Computed values

## ScCaBa₂N₃ (Cmce), temperature: 300
Boltzmann equation in PET-MAD, on a structure that the potential relaxed and DFT didn't results
mean frequency-normalised phonon linewidth at 300 K from MLIP-based Boltzmann transport: 17.96 %

## AlTl₃SiO₅ (P2₁3), temperature: 300
Boltzmann equation in PET-MAD, on a structure that the potential relaxed and DFT didn't results
mean frequency-normalised phonon linewidth at 300 K from MLIP-based Boltzmann transport: 8.50 %

## Zn2SnO4 (R-3), temperature: 300
Boltzmann equation in PET-MAD, on a structure that the potential relaxed and DFT didn't results
mean frequency-normalised phonon linewidth at 300 K from MLIP-based Boltzmann transport: 8.48 %

## HgS (F-43m), temperature: 300
Boltzmann equation in PET-MAD, on a structure that the potential relaxed and DFT didn't results
mean frequency-normalised phonon linewidth at 300 K from MLIP-based Boltzmann transport: 12.68 %